Benchmark for Cs2NaVF6 (R-3m)

Lattice constant a. Calculations give 6.261 Å with r2SCAN meta-GGA and 6.225 Å with DFT (PBEsol). In the lab it is 6.24 Å (Cs2NaCrF6 type, powder diffraction).

Lattice constant c. Calculations give 30.31 Å with r2SCAN meta-GGA and 30.34 Å with DFT (PBEsol). Experiment gives 30.4 Å (12L elpasolite, Cs2NaCrF6 type) and 30.48 Å (Cs2NaCrF6 type, powder diffraction).